DFT results

cyclo-CH2CH2CH2CH2CH2CH adsorption structure on Rh(111); rev-vdW-DF2; minimum adsorbate–surface C–Rh distance 2.12 Å; longest C–C bond in the adsorbed species 1.53 Å